crystal & space group & functional & result \\
\hline
triclinic indium vanadate(01-1) surface & P-1, #2 & r2SCAN+rVV10 & IP 7.14 eV \\
orthorhombic Nb2SrSe4 & Cmm2, #35 & r2SCAN+rVV10 & elastic shear modulus 38 GPa; Young's modulus E 96 GPa \\
cubic PbPd3H & Pm-3m, #221 & r2SCAN & calculated VBM–CBM gap 0.00 eV \\
rhombohedral SnPd4(20-25) surface & R-3m, #166 & r2SCAN & surface energy σ 1.26 J m⁻² \\
orthorhombic La2BaO4 & Cmcm, #63 & HSE06 & calculated VBM–CBM gap 4.00 eV \\
hexagonal Y5Ge3C(10-12) surface & P6_3/mcm, #193 & r2SCAN & work function Φ 3.33 eV \\
rhombohedral Nb2TaC2(01-18) surface & R-3m, #166 & r2SCAN & surface energy σ 2.39 J m⁻² \\
rhombohedral Pt2Sr3Sb2HI & R3m, #160 & r2SCAN+rVV10 & density 7.08 g/cm³; formation energy with respect to competing phases 20 meV per atom; cohesive energy per atom 4.21 eV/atom; density of states at the Fermi level 0.32 per eV per atom \\